[HSE06 with spin–orbit coupling] WGe2 in No. 62, positive charge carriers (holes): maximum power factor divided by relaxation time at 300 K = 2.0 ×10¹⁰ W/(m K² s), maximum power factor divided by relaxation time at 600 K = 6.3 ×10¹⁰ W/(m K² s), maximum power factor divided by relaxation time at 900 K = 9.7 ×10¹⁰ W/(m K² s)
[r²SCAN] TaCa5N5 in No. 57: single-axis rms displacement u_rms (Ca, 0 K) = 0.047 Å, single-axis rms displacement u_rms (Ta, 0 K) = 0.028 Å, single-axis rms displacement u_rms (N, 0 K) = 0.060 Å